First-principles data

oxygen-deficient Al-doped rutile TiO₂ (2 Ti-site Al and 1 O vacancy in 8 f.u.), one quasi-random structure, cell and atomic positions fully optimized | r2SCAN+rVV10 (remark: not checked against measurements) | energy relative to 0.75 rutile TiO2 + 0.125 corundum Al2O3 242.9 meV per formula unit